DFT results

Compound & Symmetry & Functional & Result \\
\hline
AgHgAlF6 & P-31c & DFT-r2SCAN & minimum Al–F interatomic distance 1.81 Å; minimum Hg–F interatomic distance 2.31 Å; minimum Ag–F interatomic distance 2.47 Å \\
orthorhombic Cu1 La6 Ni2 & Immm & DFT-r2SCAN & minimum La–Ni interatomic distance 2.74 Å; minimum La–Cu interatomic distance 2.99 Å \\
orthorhombic Cu1 Sc6 Zn5 & Cmmm & DFT-r2SCAN & minimum Sc–Cu interatomic distance 2.83 Å; minimum Sc–Zn interatomic distance 2.86 Å \\
tetragonal Co1 La4 Zn3 & P4/mmm & DFT-r2SCAN & minimum La–Co interatomic distance 3.13 Å; minimum La–Zn interatomic distance 3.23 Å \\
orthorhombic Ge4 La2 Mn1 & Amm2 & DFT-r2SCAN & minimum Mn–Ge interatomic distance 2.45 Å; Ge–Ge nearest-neighbor distance 2.58 Å; minimum La–Ge interatomic distance 3.12 Å \\
orthorhombic Bi1 Cs2 Li1 & Cmcm & r2SCAN+rVV10 & minimum Li–Bi interatomic distance 2.74 Å; Cs–Cs nearest-neighbor distance 3.93 Å \\
hexagonal In3 La10 Sn3 & P$\bar{6}$2m & DFT-r2SCAN & La–La nearest-neighbor distance 3.22 Å; minimum La–In interatomic distance 3.27 Å; minimum La–Sn interatomic distance 3.28 Å \\
tetragonal Fe4 Hf5 Ir1 & P4/mmm & DFT-r2SCAN & minimum Hf–Fe interatomic distance 2.69 Å; minimum Hf–Ir interatomic distance 2.82 Å \\
ye'elimite (Ca$_{4}$Al$_{6}$O$_{12}$(SO$_{4}$)) & I$\bar{4}$3m & DFT-r2SCAN & minimum S–O interatomic distance 1.48 Å; minimum Al–O interatomic distance 1.75 Å; minimum Ca–O interatomic distance 2.26 Å \\
Ba8CaY3Cu12O24 & C2/m & r2SCAN+U & minimum Cu–O interatomic distance 1.79 Å; minimum Y–O interatomic distance 2.38 Å; minimum Ca–O interatomic distance 2.47 Å; minimum Ba–O interatomic distance 2.78 Å \\
trigonal Ba3 In2 Pd4 Zn2 & P$\bar{3}$m1 & DFT-r2SCAN & minimum Pd–Zn interatomic distance 2.62 Å; minimum Pd–In interatomic distance 2.70 Å; minimum Ba–Pd interatomic distance 3.31 Å \\
monoclinic F7 Rh1 Y1 & P2$_{1}$/c & DFT-r2SCAN & minimum Rh–F interatomic distance 1.89 Å; minimum Y–F interatomic distance 2.16 Å \\
PtSe2Cl2 & C2/m & r2SCAN+rVV10 & minimum Pt–Cl interatomic distance 2.33 Å; Se–Se nearest-neighbor distance 2.39 Å \\
hexagonal Mn2 Mo1 & P6$_{3}$/mmc & DFT-r2SCAN & Mn–Mn nearest-neighbor distance 2.36 Å; Mo–Mo nearest-neighbor distance 2.74 Å \\
hexagonal Al1 N3 Ti2 V2 & P6$_{3}$/mmc & DFT-r2SCAN & minimum V–N interatomic distance 2.01 Å; minimum Ti–N interatomic distance 2.08 Å; minimum Al–V interatomic distance 2.77 Å \\
rhombohedral As2 Cu2 Li2 Sr1 & R$\bar{3}$m & DFT-r2SCAN & minimum Cu–As interatomic distance 2.43 Å; minimum Li–As interatomic distance 2.65 Å; minimum Sr–As interatomic distance 3.23 Å \\
monoclinic Au7 Pd5 & C2/m & DFT-r2SCAN & minimum Pd–Au interatomic distance 2.76 Å; Au–Au nearest-neighbor distance 2.78 Å; Pd–Pd nearest-neighbor distance 2.79 Å \\
monoclinic Hg2 I6 In2 Pa1 & C2/m & r2SCAN+rVV10 & minimum Pa–I interatomic distance 3.02 Å; minimum In–I interatomic distance 3.36 Å; minimum Hg–I interatomic distance 3.66 Å \\
NdCu3Fe4O12 & Im-3 & r2SCAN+U & minimum Cu–O interatomic distance 1.87 Å; minimum Fe–O interatomic distance 2.00 Å; minimum Nd–O interatomic distance 2.61 Å \\
monoclinic Mn1 P1 S1 & P2$_{1}$/c & DFT-r2SCAN & minimum P–S interatomic distance 2.22 Å; minimum Mn–P interatomic distance 2.30 Å \\
tetragonal Ge3 Ir4 Y2 Zn1 & P$\bar{4}$m2 & DFT-r2SCAN & minimum Ir–Ge interatomic distance 2.40 Å; minimum Ir–Zn interatomic distance 2.50 Å; minimum Y–Ir interatomic distance 3.16 Å \\
La2YIr9 & R-3m & DFT-r2SCAN & Ir–Ir nearest-neighbor distance 2.60 Å; minimum Y–Ir interatomic distance 3.08 Å; minimum La–Ir interatomic distance 3.11 Å \\
rhombohedral Pd1 Pt3 Sr2 & R$\bar{3}$m & DFT-r2SCAN & Pt–Pt nearest-neighbor distance 2.76 Å; minimum Pd–Pt interatomic distance 2.78 Å; minimum Sr–Pd interatomic distance 3.24 Å \\
rhombohedral ordered BaCu$_{3}$Ga$_{0.5}$Al$_{0.5}$ & R$\bar{3}$m & DFT-r2SCAN & minimum Cu–Al interatomic distance 2.39 Å; minimum Cu–Ga interatomic distance 2.52 Å; minimum Ba–Cu interatomic distance 3.22 Å \\
trigonal F6 Ga1 Nb1 & P312 & DFT-r2SCAN & minimum Nb–F interatomic distance 1.91 Å; minimum Ga–F interatomic distance 2.60 Å \\
monoclinic Au2 Pd2 Zn1 & C2/m & DFT-r2SCAN & minimum Pd–Zn interatomic distance 2.73 Å; minimum Au–Zn interatomic distance 2.77 Å; Au–Au nearest-neighbor distance 2.80 Å \\
orthorhombic Mo2 O11 P2 & Pnma & DFT-r2SCAN & minimum P–O interatomic distance 1.49 Å; minimum Mo–O interatomic distance 1.66 Å \\
orthorhombic Cu1 Gd2 In1 Ni1 & Amm2 & DFT-r2SCAN & minimum Ni–Cu interatomic distance 2.44 Å; minimum Ni–In interatomic distance 2.83 Å; minimum Gd–Cu interatomic distance 2.89 Å; minimum Gd–Ni interatomic distance 2.89 Å \\
orthorhombic Ba4 O8 Sb1 Tb1 & Cmmm & DFT-r2SCAN & minimum Sb–O interatomic distance 1.98 Å; minimum Tb–O interatomic distance 2.24 Å; minimum Ba–O interatomic distance 2.51 Å \\
Gd4Ni2Zn3 & P2/m & DFT-r2SCAN & Ni–Ni nearest-neighbor distance 2.44 Å; minimum Gd–Ni interatomic distance 2.67 Å; minimum Ni–Zn interatomic distance 2.72 Å; Zn–Zn nearest-neighbor distance 2.78 Å \\
YbHAt & P4/nmm & r2SCAN+rVV10 & minimum Yb–H interatomic distance 2.30 Å; minimum Yb–At interatomic distance 3.31 Å \\
MgWO4 & I41/amd & DFT-r2SCAN & minimum W–O interatomic distance 1.78 Å; minimum Mg–O interatomic distance 2.03 Å \\